Formula; Symmetry; Method; Remark; Net magnetic moment [μB per atom]
CrNb₂O₃; P4/mmm; r2SCAN meta-GGA; -; 0.00
ScW₂Re₂C₄; P6₃mc; r2SCAN meta-GGA; -; 0.00
ZrTiGe2N5; C2/m; r2SCAN meta-GGA; -; 0.00
Ta4Sn; R-3m; r2SCAN meta-GGA; -; 0.00
strontium acetylide; Pa-3; r²SCAN+rVV10; -; 0.00
Ca₃NiSi₆; R3m; r2SCAN meta-GGA; -; 0.00
Fe₆PdCuAl₈; P4/mmm; r2SCAN meta-GGA; -; 0.01
Mn₃Fe₂Ir₂Ga; P-4m2; r2SCAN meta-GGA; -; 0.30
Sb2O5; C2/c; r2SCAN meta-GGA; -; 0.00
Ni₄Pd₅Cu; P4/mmm; r2SCAN meta-GGA; the magnetic order is undecided; 0.42
TaMoCrC; P6₃mc; r2SCAN meta-GGA; -; 0.00
Zr₂Ge₃; Fdd2; r2SCAN meta-GGA; -; 0.00